First-principles data

Crystal; Space group; System; Functional; Remark; Result
gaseous Al(O)H; -; name: hydridooxoaluminium; ωB97M-V without VV10//ωB97X-D3(BJ); -; net dipole moment 5.00 D
amorphous Si2N2O network; -; reaction Si-O + HF → Si-F + H-O of one molecule with one Si-O bond, at one 1.64 Å bond picked as typical, with the attacked Si bonded to 1 O and 3 N, and the leaving O to 2 Si at an angle of 122° to the bond; rev-vdW-DF2 on r2SCAN+rVV10 geometries; "not checked against measurements; a learned potential made the glass"; insertion energy of the intact molecule from the gas phase to a site beside the bond in the empty glass 0.10 eV
reaction Ir(MeCp)* + O* → Ir* + cyclo[C(CH3)(O)CHCHCHCH]* on Ir(211); -; -; r2SCAN+rVV10//rev-vdW-DF2; this method puts whole depositions too far uphill; reaction energy with each species adsorbed separately 0.93 eV
amorphous InGaZnO_x (In/Ga/Zn molar ratio 2/2/1); -; O atom (neighbours Ga at 1.85 Å (which has 4 O), In at 2.09 Å (6 O), In at 2.11 Å (6 O)), defect-free, quenched sample 4, 1 eV broadening, energy scale calibrated to ZnO's measured peak; r2SCAN with half a core hole; "such values missed their lab check; a learned potential made the glass"; "O K-edge XANES onset energy at σ = 0.25 Mb 531.83 eV; normalized first moment of the O K-edge XAS spectrum over 528–548 eV 538.85 eV; O K-edge XANES peak energy (peak 1 of 5) 533.8 eV; O K-edge NEXAFS peak energy (2nd peak out of 5) 537.8 eV; photon energy at the 3rd of 5 O K-edge absorption maxima 539.4 eV; location of the 4th of 5 maxima in the O K-edge absorption cross-section 543.0 eV"
the reaction Ru(Me-amd)2(CO)* → Ru(Me-amd)(CO)* + Me-amd* on Ru(0001); -; Me-amd: N,N'-dimethylacetamidinate; RPBE//rev-vdW-DF2; this method puts whole depositions too far uphill; reaction energy with each species adsorbed separately -1.02 eV
zinc-blende SiGe; F-43m; vacancy of Si next to interstitial H, an ordered alloy, charge 0, spin 1/2, about Cs symmetry, nucleus: Si with 4 Ge at 2.39 to 2.42 Å, 5.96 Å from the atom with the most spin, mean of 2 alike; PBEsol on HSE06 geometries; -; Voronoi atomic spin population ρ 0.027 electrons
amorphous GeS2; -; reaction Ge-S + H2O → Ge-OH + H-S of one molecule with one Ge-S bond, at one 2.15 Å bond picked for a low transition state, with the attacked Ge bonded to 3 S, and the leaving S to 2 Ge at an angle of 105° to the bond; PBE0-D3(BJ) on r2SCAN+rVV10 geometries; "barely checked against measurements; a learned potential made the glass; probably about 0.2 eV too low, to judge by coupled cluster on molecules; the attacked bond doesn't fully break"; "transition-state energy relative to the gas-phase molecule and pristine glass -0.19 eV; activation energy E_a from the lowest-energy pre-reaction state at the bond 1.22 eV"
electron-induced heterolytic cleavage IrHCl3 → IrHCl2⁺ + Cl⁻ in the gas phase; -; -; CCSD(T)//ωB97X-D3(BJ); not checked against measurements; thermochemical threshold E_th(0 K) 8.51 eV
isolated neutral Cs–Re diatomic system; -; lowest electronic state found, spin-unrestricted; scalar-relativistic Hartree-Fock; unlike r2SCAN's; "2M_S at R = 0.4 Å 2; 2M_S at R = 1.2 Å 0.00; 2M_S at R = 1.8 Å 2; 2M_S at R = 2 Å 4; 2M_S at R = 2.8 Å 6; 2M_S at R = 3 Å 6"
rutile-type TiO2–SnO2 superlattice with (100) interfaces; -; 3 and 1 cation planes in turn, stress-free, space group P2, the ideal rutile cell's axes; r2SCAN+rVV10; not checked against measurements; "unit-cell edge length a 4.633 Å; unit-cell dimension b 4.627 Å; c lattice parameter 3.013 Å; cell volume per formula unit 32.29 Å³; maximum lattice angle deviation from 90° 0.1 deg"
substitutional C at the Co site 0.1 Å below the Co/Si-terminated CoSi(100) surface; -; C relaxes off the site; BEEF-vdW on rescaled rev-vdW-DF2 geometries; "the same calculation in rev-vdW-DF2 missed its lab check on pure metals; reference state: run without spin, though it may be magnetic"; ΔE_seg (this site minus the equivalent site at 4.3 Å depth) -2.09 eV
amorphous InGaZnO4 (cooled at 270 K/ps); -; "O atom (bonded to 1 In, 1 Ga and 1 Zn; 3.12 Å from the defect) at an O vacancy holding one H (charge +1; as H on metal; the missing O was bonded to 2 In and 2 Zn; nearest metals Zn at 2.0 Å, Zn at 2.0 Å, In at 2.1 Å, Zn at 3.2 Å and Ga at 3.3 Å)"; DFT (r2SCAN); "not checked against measurements; a learned potential made the glass; includes a lasting rearrangement of the glass; without the cell's charged background, about 0.2 eV higher per unit of positive charge; with the core hole its sign may differ"; "O 1s binding energy shift in the initial-state approximation, relative to the O mean in the pristine film 0.06 eV; ΔE_B(O 1s, initial state) with respect to the same site in the defect-free cell 0.15 eV"
amorphous InGaZnO_x (In/Ga/Zn molar ratio 1/3/2); -; "O atom (bonded to 2 Ga and 1 Zn; 3.02 Å from the defect) at an O vacancy holding two H (charge +2; as one H on metal and a hydroxyl; the missing O was bonded to 1 Ga and 3 Zn; nearest metals Ga at 1.7 Å, Zn at 2.1 Å, Zn at 2.2 Å, Zn at 2.7 Å and Ga at 3.0 Å)"; HSE06 on r2SCAN geometries; "such values missed their lab check; a learned potential made the glass; includes a lasting rearrangement of the glass"; ¹⁷O C_Q 5.84 MHz
conversion of H2O and GeH(OH)2(GeH3) to H2 and Ge(OH)3(GeH3) in an aqueous medium; -; undissociated molecules at 1 mol/L in pure water, no explicit solvent; PBE0-D3(BJ)/SMD//B3LYP-D4; checked against only a few measurements; ΔG at 25 °C -20.5 kJ mol⁻¹
4H-SiC; P6_3mc, No. 186; V_Si-V_Si complex, on the quasi-cubic site of Si and the quasi-cubic site of Si, net spin 3 μB at charge -1 and 4 μB at charge -2; HISS; "the same atoms are lower as another defect; the spin is unsure; the pair isn't bound at some charges; one vibration describes it poorly; from an extrapolated curve; such values missed their lab check"; HR factor, q = -2, starting at the q = -1 geometry 20
α-cristobalite SiO2(101) with 4.9 single silanols per nm²; -; "C atom (in a molecule with no bond to the surface; bonded to 2 H and 2 C; C-C 1.53 Å) of intact adsorbed BuPO3H2, coverage 0.61 per nm²"; HSE06 ΔSCF on r2SCAN+rVV10 geometries; its lab check passed, but had no case like this; C 1s XPS binding energy referred to the vacuum level of the surface before adsorption and calibrated to a single measured peak 290.72 eV